Simulation summary

Formula & Space group & Case & Theory & Remark & Result \\
\hline
baddeleyite-type HfO2 & - & interstitial nitrogen next to a zirconium-on-hafnium substitution, charge +1, atom: Zr with 7 O at 2.12 to 2.23 Å and 1 N at 2.16 Å, part of the defect & PBEsol ΔSCF on r2SCAN geometries & such values missed their lab check, which had only other elements & Zr 3d XPS chemical shift vs. Zr on the Hf site (q = 0) -0.03 eV \\
bare Mo(110) surface & - & Cl atom (in Cl3Ta; bonded to Ta, and to Mo of the surface) of reacted TaCl5 (split into Cl3Ta (on Mo) and 2 × Cl (on Mo)), coverage 0.89 per nm² & RPBE ΔSCF on r2SCAN+rVV10 geometries & not checked against measurements; other products may be lower & ΔE_B(Cl 2p3/2) + Φ(adsorbate-free surface), relative to the average over 5 Cl bonded to Ta in gaseous TaCl5 -2.05 eV \\
Si(100)-(2×1), with one H on each dimer atom & - & gain peak (mostly the Si-H stretch of SiH bonded to three Si; the 2nd highest in wavenumber of 3 such) in the infrared difference spectrum (after less before, reacting groups only, field normal to the surface, 20 cm-1 line width) of the step Si-H* + Ir(acac)3 → Si-Ir(acac)2* + Hacac, 1.2 nm² cell & r2SCAN+rVV10 & not checked against measurements; the product may have lower forms & IR intensity gain per cell, expressed as a single line of equal peak height 11 km/mol \\
interstitial H in amorphous In-Ga-Zn-O with an In:Ga:Zn atomic ratio of 5:1:3 & - & 168-atom sample no. 6 & HSE06 + transition-state theory with r2SCAN prefactors & a learned potential made the glass; the activation energy is too high, to judge by measurements & log10 of the diffusion pre-exponential factor D_0 in cm²/s, charge state +1, 100 to 400 °C -0.8 \\
Co diffusion along the (10-11)[1-210] symmetric tilt grain boundary in hcp Ru & - & - & RPBE & the same calculation in r2SCAN missed its lab check & segregation energy, E_seg, with respect to the most stable bulk site in Ru (negative for attraction) -0.37 eV \\
amorphous 3:2:1 indium-gallium-zinc oxide & - & In atom (bonded to 5 O; 3.91 Å from the defect) at an O vacancy holding two H (charge 0; as two H on metals; the missing O was bonded to 1 In, 1 Ga and 1 Zn; nearest metals Ga at 1.8 Å, Zn at 1.9 Å, In at 2.2 Å, Ga at 3.2 Å and Ga at 3.5 Å) & LAK on r2SCAN geometries & such values missed their lab check, which had only other elements; a learned potential made the glass & C_Q (e²qQ/h) of ¹¹⁵In -152 MHz \\
one F atom replacing one O atom in amorphous In-Ga-Zn oxide (In:Ga:Zn atomic ratio 3:1:1) & - & at an O site originally bonded to In at 2.12 Å, In at 2.24 Å, In at 2.34 Å, In at 2.37 Å & HISS & a learned potential made the glass; not checked against measurements; one site in one model; one of its charges may have a lower form; the ion has left its site, so it's more like an interstitial near a neutral vacancy; includes a lasting rearrangement of the glass & (+1/-1) charge transition level below the CBM -0.98 eV \\
a-HfO2 on a-InGaZn4O7 & - & O atom (bonded to 3 Zn at 1.94 to 2.08 Å and 1 In at 2.21 Å; 4.9 Å from the defect's centre; 3.3 Å into the amorphous InGaZn4O7 from the interface) at an O vacancy with added N (charge +2; spin moment 1 μB; 0.6 Å into the amorphous HfO2 from the interface) in a stack & PBEsol ΔSCF on HSE06 geometries & atoms' shifts narrowly missed their lab check; one small model of the interface; includes a wider rearrangement of the stack & O 1s ΔBE, initial-state part (with defect minus without, same atom) 0.58 eV; final-state contribution to the O 1s core-level shift relative to the same atom without the defect -0.09 eV \\
wurtzite AlN & P63mc & Sc on Al's site next to Ti on Al's site, charge 0, spin 1/2, about Cs symmetry, nucleus: Al with 4 N at 1.85 to 1.90 Å, 3.19 Å from the atom with the most spin, mean of 2 alike & HSE06 & the isotropic part lacks core polarization & smallest-magnitude principal value of the ²⁷Al hyperfine tensor 2.03 MHz; intermediate-magnitude principal value of the ²⁷Al hyperfine tensor 2.97 MHz; ²⁷Al principal hyperfine constant A_ii (largest in magnitude) 4.50 MHz \\
pristine W(100) & - & one impact of a neutral 15 eV He atom, incident along the normal, on a line that passes 1.86 Å from W at the top and 1.91 Å from W at the top, slab at 0 K & r²SCAN & not checked against measurements; a longer run might end differently; one trajectory, not a mean; too near zero to tell its sign & post-impact energy change, relaxed slab holding the He plus departed species at rest, referenced to the pristine slab plus free projectile -0.01 eV \\
ordered Hf0.5Zr0.5O2 & No. 7 & silicon-on-hafnium substitution next to a nitrogen-on-oxygen substitution, polar orthorhombic phase, Hf and Zr in alternate (001) planes, charge 0, spin 1/2, on the O site with 2 Hf and 1 Zr at a mean 2.11 Å, about C1 symmetry, nucleus: O with 2 Zr at 2.11 to 2.34 Å and 2 Hf at 2.15 to 2.22 Å, 2.9 Å from the atom with the most spin & DD-PBE0 on HSE06 geometries & this charge is never the stable one & ¹⁷O hyperfine coupling (A_xx + A_yy + A_zz)/3 -6.34 MHz; ¹⁷O anisotropic hfi parameter (A∥ − a)/2 -2.92 MHz; ¹⁷O quadrupole coupling constant -1.52 MHz; spin density integrated over the atom's Voronoi cell 0.017 electrons \\
amorphous In-Ga-O with In:Ga = 2:1 & - & O atom (neighbours In at 2.08 Å (which has 5 O), In at 2.09 Å (5 O), In at 2.24 Å (6 O); 2.63 Å from the defect) at an O vacancy (charge +2; the missing O was bonded to 2 In and 1 Ga; nearest metals Ga at 2.1 Å, In at 2.3 Å, In at 2.4 Å, In at 3.4 Å and In at 3.6 Å), 1 eV broadening, energy scale calibrated to ZnO's measured peak & r2SCAN with half a core hole & such values missed their lab check; a learned potential made the glass & O K-edge absorption onset at a cross section of 0.25 Mb 530.81 eV; absorption-weighted mean photon energy ⟨E⟩ at the O K edge from 528 to 548 eV 538.14 eV; E_peak (O K-edge XAS, peak 1 of 4) 533.3 eV; E_peak (O K-edge XAS, 2nd of 4 peaks) 538.3 eV; photon energy at the 3rd of 4 O K-edge absorption maxima 543.3 eV; energy of the 4th of 4 peaks in the oxygen K-edge X-ray absorption spectrum 546.7 eV \\
aqueous oxidation of the Si-Si bond of SiF3-SiH2PH2 (a cluster model of phosphorus-doped silicon) by peracetic acid & - & 3 further explicit waters, etchant at 1 mol/L, multistep oxidation & LC-ωPBE-D3(BJ)/SMD//B3LYP-D4 & this method missed its lab check; the change with temperature is unreliable & log10 of the Eyring rate constant per bond (s⁻¹) at 80 °C and 1 M etchant 1.3 \\
beta-Si3N4 & No. 176 & interstitial hydrogen next to a silicon monovacancy, net spin 0 μB at charge +1 and 1 μB at charge 0, in a metastable form at charge 0 & HSE06 & the same atoms are lower as another defect; such energies were too low in their lab check & E_em for electron capture at q = +1 (vertical, if radiative) 2.81 eV; vertical optical transition energy for electron ionization at q = 0 5.52 eV; vertical emission energy for radiative capture of a hole by the defect in charge state 0 0.25 eV; vertical optical transition energy for hole ionization at q = +1 2.96 eV \\
clean aluminum (111) surface & - & ordered monolayer of the phosphonic acid C10H6F17O3P (R-PO(OH)2 → RPO3* + H2, R = 1H,1H,2H,2H-perfluorodecyl), 2.42 molecules per nm², 1 per cell & r2SCAN+rVV10 on rev-vdW-DF2 geometries & not checked against measurements; a thicker slab binds a little more weakly & reaction energy per molecule relative to the uncoated surface and gas-phase molecules (negative = favorable) -4.09 eV \\
amorphous In-Ga-O with In:Ga = 1:2 & - & Ga atom (bonded to 4 O; 3.99 Å from the defect) at an O vacancy holding one H (charge -1; as H on metal; the missing O was bonded to 1 In and 3 Ga; nearest metals Ga at 1.7 Å, Ga at 1.9 Å, Ga at 2.2 Å, In at 2.5 Å and Ga at 3.4 Å) & r²SCAN & such values missed their lab check; a learned potential made the glass; it may ionize in a larger cell; metals trap two of the electrons, and in HSE06 such forms are almost never as stable as charge +1 & ⁷¹Ga NMR quadrupolar coupling parameter C_Q -21.9 MHz; asymmetry parameter η of the electric field gradient tensor 0.79 \\
Ru2Al3 & I4/mmm & P trapped at a vacancy of Al, the lowest of the inequivalent Al sites, P next to 5 Ru and 5 Al, including the vacancy's formation, P taken from P2 gas, removed Al referred to the pure element & PBEsol on rescaled r2SCAN geometries & not checked against measurements & heat of solution without zero-point correction -1.58 eV; ZPE-corrected solution energy (ZPE from r2SCAN) -1.55 eV \\
an extra La atom in silicon-rich hydrogenated amorphous silicon nitride (SiN:H) with 13% H & - & Fermi level at mid-gap & r²SCAN & not checked against measurements; the glass is a bond-switching model & stable charge state q 1 e \\
magnesium and silicon co-doped AlN, hexagonal BN-like polymorph with planarity enforced, 16.7% and 16.7% of cation sites respectively & - & clamped to the wurtzite phase's (0001) plane at 0% biaxial strain, one quasi-random Al32Mg8Si8N48 cell & r2SCAN+rVV10 & - & mean Al charge state from Bader partitioning, positive for electron loss 2.52 e; mean Mg charge state from Bader partitioning, positive for electron loss 1.70 e; mean Si charge state from Bader partitioning, positive for electron loss 3.17 e; mean N charge state from Bader partitioning, positive for electron loss -2.50 e \\
gas-phase ligand exchange between SiH2I2 and SiCl(CH3)3 to form SiHClI2 and SiH(CH3)3 & - & - & transition-state theory with Eckart tunneling on ωB97M-V//ωB97X-D3(BJ) & not checked against measurements & log₁₀ of the rate coefficient in cm³ molecule⁻¹ s⁻¹ at 100 °C in the high-pressure limit -39.7; log₁₀ of the rate coefficient in cm³ molecule⁻¹ s⁻¹ at 200 °C in the high-pressure limit -34.5; log₁₀ of the rate coefficient in cm³ molecule⁻¹ s⁻¹ at 300 °C in the high-pressure limit -31.1; log₁₀ of the rate coefficient in cm³ molecule⁻¹ s⁻¹ at 400 °C in the high-pressure limit -28.8 \\
the reaction NbH3Cp2* → NbH2Cp2* + H* on Si-terminated NbSi2(10-12) precovered with 4.9 I per nm² & - & 2.05 nm² cell & r2SCAN+rVV10//rev-vdW-DF2 & the same calculation in rev-vdW-DF2 missed its lab check on clean surfaces' barriers; the surface itself rearranges; it binds differently on the clean surface & difference in gas-referenced transition-state energy between the covered and clean surfaces (covered − clean) 1.00 eV \\
GaN & - & interstitial fluorine next to a tin-on-gallium substitution, charge +1, C1 symmetry, local vibrational mode: the highest of 3, mostly of atoms other than the defect's F & PBEsol at r2SCAN's lattice & may lie within the host's longitudinal optical band & harm. freq. 733 cm^-1 \\
zincblende Si0.5Ge0.5 & - & interstitial chromium, an ordered alloy, charge +1, spin 5/2, about Td symmetry, nucleus: Cr with 4 Si at 2.51 Å and 6 Ge at 2.81 to 2.82 Å, part of the defect and with the most spin & PBEsol on HSE06 geometries & not checked against measurements & nuclear quadrupole coupling e²qQ/h of ⁵³Cr 0.00 MHz \\
Pt on Ru's site in amorphous Ru50Ti50 & - & mean over sites & RPBE on r2SCAN geometries & not checked against measurements; a learned potential made the glass; sites were chosen for an easy hop of the host's atom & attractive interaction energy with a neighbouring Ru vacancy (negative if repulsive) 0.16 eV; migration energy for exchange with a neighbouring Ru vacancy 0.55 eV \\